DFT results

HSE06 gives a nearest-neighbor N(O)–P(Si) pair in alpha-quartz silicon dioxide (charge -1, spin 1/2, about C1 symmetry, nucleus: O with 1 Si at 1.60 Å and 1 P at 1.79 Å, 1.79 Å from the atom with the most spin) (remark: this charge is never the stable one) a ¹⁷O isotropic hyperfine coupling constant of -118 MHz, an electron–nuclear dipolar coupling constant T for ¹⁷O (A∥ = A_iso + 2T) of -32.3 MHz, a ¹⁷O quadrupole coupling constant of -5.33 MHz, a η of 0.69, a Voronoi spin population of the atom of 0.196 electrons and an integrated s spin density inside the atomic PAW sphere of 0.014 electrons.
PBEsol on HSE06 geometries predicts that an Al(Hf) center in o-hafnium dioxide in #29 (charge +1, spin 1, about C1 symmetry, nucleus: O with 1 Al at 2.02 Å and 2 Hf at 2.16 to 2.31 Å, with the most spin, mean of 2 alike) (remark: a lower, rearranged state exists; the electron may be partly the host's own) has a ¹⁷O isotropic hyperfine coupling constant of -12.2 MHz, an electron–nuclear dipolar coupling constant T for ¹⁷O (A∥ = A_iso + 2T) of -42.4 MHz, a ¹⁷O quadrupole coupling constant of -8.17 MHz and a Voronoi spin population of the atom of 0.588 electrons.
HSE06 predicts that Sb on Al's site in α-Al2O3 in R-3c (charge -3, spin 1/2, about C1 symmetry, nucleus: O with 4 Al at 1.82 to 2.00 Å, 3.0 Å from the atom with the most spin) (remark: this charge is never the stable one) has a ¹⁷O isotropic hyperfine coupling constant of -98.1 MHz, an electron–nuclear dipolar coupling constant T for ¹⁷O (A∥ = A_iso + 2T) of -7.37 MHz, a ¹⁷O quadrupole coupling constant of 2.26 MHz, a η of 0.11, a Voronoi spin population of the atom of 0.083 electrons and an integrated s spin density inside the atomic PAW sphere of 0.010 electrons.